DFT-HSE06 run on zinc-blende GaAs (F-43m), vanadium (V, which isn't a vacancy) on Ga's site, charge -1, spin 3/2, about C3v symmetry, nucleus: As with 3 Ga at 2.42 Å and 1 V at 2.50 Å, 2.5 Å from the atom with the most spin (remark: the isotropic part lacks core polarization; in a test radical the isotropic part was over 25% off the all-electron value) finished: isotropic part of the ⁷⁵As hyperfine interaction = -25.6 MHz, b(⁷⁵As) (anisotropic hf term, A∥ = a + 2b) = -3.45 MHz
r2SCAN on HSE06 geometries run on gallium nitride, pair made of a P-on-N substitution and an As-on-N substitution (P_N–As_N), charge +1, spin 1/2, about C1 symmetry, nucleus: As with 4 Ga at 2.29 to 2.35 Å, part of the defect and with the most spin (remark: the isotropic part lacks core polarization; in a test radical the isotropic part was over 25% off the all-electron value) finished: isotropic part of the ⁷⁵As hyperfine interaction = 124 MHz, b(⁷⁵As) (anisotropic hf term, A∥ = a + 2b) = 122 MHz